r2SCAN+U gives CaCu2V2O8 (P21/c) a Debye mean of the sound speeds of 3.06 km/s, a highest sound speed in any direction of 6.90 km/s, a lowest sound speed in any direction of 2.14 km/s, an acoustic impedance of a polycrystal of 21.3 MRayl and a least lattice thermal conductivity at 300 K by Cahill's model of 0.98 W/(m K).